DFT results

gaseous Co(NO)⁻, doublet, anion of: nitrosylcobalt by ωB97X-D3(BJ) -> harmonic normal-mode frequency no. 1 of 3 counted from the lowest 180 cm^-1, harmonic normal-mode frequency no. 2 of 3 counted from the lowest 407 cm^-1, harmonic normal-mode frequency no. 3 of 3 counted from the lowest 1602 cm^-1
α-cristobalite SiO2(101) with 4.9 single silanols per nm², loss peak (mostly the O-H stretch of OH bonded to Si) in the infrared difference spectrum (after less before, reacting groups only, field normal to the surface, 20 cm-1 line width) of the step O-H* + Ru(EtCp)(dmpd) → O-Ru(EtCp)* + Hdmpd (dmpd = 2,4-dimethylpentadienyl), 1.6 nm² cell by r²SCAN+rVV10 (remark: such values missed their lab check in r2SCAN+rVV10; the product may have lower forms) -> band position (harmonic approximation) 3772 cm^-1
monoclinic hafnium oxide in P2$_1$/c, Ba$_{\mathrm{Hf}}$-C$_{\mathrm{O}}$, charge +2, at a 3-fold site of O, C1 symmetry, local vibrational mode: the 3rd highest of 3 by RPBE at r²SCAN's lattice (remark: its lab check passed, but had no case like this; the structure may be metastable in r2SCAN; may lie within the host's longitudinal optical band) -> harmonic wavenumber ν̃ 835 cm^-1
β-Si$_3$N$_4$(0001) surface terminated with 6.0 NH$_2$ and 6.0 NH per nm², band of the scissor of CH2 bonded to C and Si (one mode per cell) at the reacting site after the step N-H* + Si(nPr)Cl3 → N-Si(nPr)Cl2* + HCl, lateral cell size 1.5 nm² by PBEsol (remark: such values missed their lab check in r2SCAN+rVV10; the product may have lower forms) -> band position (harmonic approximation) 1360 cm^-1
otherwise hydrogen-covered silicon (110) face, loss peak (mostly the Si-H stretch of SiH bonded to Ge and two Si) in the infrared difference spectrum (after less before, reacting groups only, field normal to the surface, 20 cm-1 line width) of the step Si2H6(g) → Si2H5* + H* (at two bonded surface atoms (bare Ge and bare Ge)), lateral cell size 1.3 nm² by r²SCAN+rVV10 (remark: the product may have lower forms) -> band position (harmonic approximation) 2128 cm^-1
2H-molybdenum disulfide in P6$_3$/mmc, C$_{\mathrm{S}}$-Ti$_{\mathrm{Mo}}$, 2H polytype, at the measured lattice, charge -1, Cs symmetry, local vibrational mode: the 3rd highest of 3 by HSE06 (remark: may lie within the host's longitudinal optical band) -> harmonic wavenumber ν̃ 518 cm^-1
hydroxylated (010) surface of β-Ga$_2$O$_3$ with terminal and bridging OH densities of 5.8 and 5.8 nm⁻² respectively, band of the O-H stretch of hydrogen-bonded OH bonded to two Ga (the 2nd highest in wavenumber of 4 such; 2 modes per cell), lateral cell size 1.4 nm² by rev-vdW-DF2 (remark: such values missed their lab check in r2SCAN+rVV10) -> intensity-weighted mean harmonic frequency 3122 cm^-1
AlN(0001), with OH on three in four of the top Al atoms and H2O on the rest, band of the O-H stretch of hydrogen-bonded OH2 bonded to Al (the 5th highest in wavenumber of 6 such; one mode per cell), 1.0 nm² cell by rev-vdW-DF2 (remark: the slab has an unscreened polarization field) -> band position (harmonic approximation) 2558 cm^-1
zinc-blende GaAs in F-43m, Sn on Ga's site next to interstitial H, charge 0, C3v symmetry, local vibrational mode: the 2nd highest of 2, a bend or wag of H across its bond to Sn, 2-fold degenerate by HSE06 at r²SCAN's lattice -> vibrational wavenumber in the harmonic approximation using a cell with 64 sites and a single k point 761 cm^-1
gaseous CrBr2⁻, sextet, anion of: chromium dibromide by ωB97X-D3(BJ) -> harmonic normal-mode frequency no. 1 of 4 counted from the lowest 65 cm^-1, harmonic normal-mode frequency no. 2 of 4 counted from the lowest 65 cm^-1, harmonic normal-mode frequency no. 3 of 4 counted from the lowest 162 cm^-1, harmonic normal-mode frequency no. 4 of 4 counted from the lowest 306 cm^-1
cubic Y2O3 in Ia-3, Si on Y's site, charge +1, C2 symmetry, local vibrational mode: the highest of 4 by RPBE at r²SCAN's lattice (remark: its lab check passed, but had no case like this) -> harmonic wavenumber ν̃ 756 cm^-1
OH/H-terminated Ge(100)-(2×1) (one of each per dimer, all OH on the same side of the dimer row), band of the Ge-O stretch of O bonded to Ge and Hf (mixed with the Hf-O stretch of O bonded to Ge and Hf; motion of the slab's own bonds; the lower in wavenumber of 2 such; one mode per cell) at the reacting site after the step O-H* + Hf(NMe2)4 → O-Hf(NMe2)3* + HNMe2, lateral cell size 1.3 nm² by PBEsol (remark: the product may have lower forms) -> band position (harmonic approximation) 319 cm^-1
wurtzite GaN in P63mc, S on N's site next to interstitial H, charge 0, Cs symmetry, local vibrational mode: the 2nd highest of 3 by r2SCAN -> harmonic wavenumber ν̃ 1365 cm^-1, wavenumber ν̃ in the harmonic approximation for ²H on the defect's H site 996 cm^-1
gaseous GaH2⁺, singlet, cation of: gallium dihydride by ωB97X-D3(BJ) -> harmonic normal-mode frequency no. 1 of 4 counted from the lowest 687 cm^-1, harmonic normal-mode frequency no. 2 of 4 counted from the lowest 687 cm^-1, harmonic normal-mode frequency no. 3 of 4 counted from the lowest 2153 cm^-1, harmonic normal-mode frequency no. 4 of 4 counted from the lowest 2224 cm^-1
4H-silicon carbide, Cl$_{\mathrm{C}}$-Mg$_{\mathrm{Si}}$, 4H polytype, charge -1, C1 symmetry, local vibrational mode: the only one, mostly of atoms other than the defect's Mg by HSE06 at r²SCAN's lattice (remark: may lie within the host's longitudinal optical band) -> harmonic wavenumber ν̃ 972 cm^-1
α-alumina in R-3c, N$_{\mathrm{O}}$-N$_{\mathrm{O}}$, charge 0, C1 symmetry, local vibrational mode: the only one, shared by the defect's N and N by PBEsol at r²SCAN's lattice (remark: its lab check passed, but had no case like this; may lie within the host's longitudinal optical band) -> harmonic wavenumber ν̃ 891 cm^-1